First-principles data

InAu2Sb (P4/mmm, tetragonal), uniaxial [100] strain of -0.5% by r²SCAN → cell volume per atom 23.0 Å^3/atom
TlGaSSe (P6_3mc, hexagonal), uniaxial [11-20] strain of +3.6% by HSE06+D3 → cell volume per atom 26.6 Å^3/atom